Calculated properties

Formula; Symmetry; Method; Remark; Heat of formation [eV per atom]
monoclinic Sr2RuFeSe6; C2/m; OFR2; "not the ground state; doubtful: it includes the strain energy of another functional's geometry"; -0.81
In4GaP4Bi; R3m; SOGGA11; -; -0.09
cubic HfPdNiAl; F-43m; r2SCAN meta-GGA; -; -0.70
rhombohedral Ru3Ir2Cu2; R-3m; r2SCAN+rVV10; doubtful: it includes the strain energy of another functional's geometry; 0.14